DFT results

According to PBEsol, a Pb-for-Li substitution (site 2 of 5) in triclinic WLi₄O₅ (P1̄) (sublattice concentration 1/16) (remark: doubtful: the moment doesn't fit the electron count, so bands are partly filled on this k-mesh) has a M_tot per cell of 0.677 Bohr magnetons and a largest on-site spin moment of 0.074 Bohr magnetons.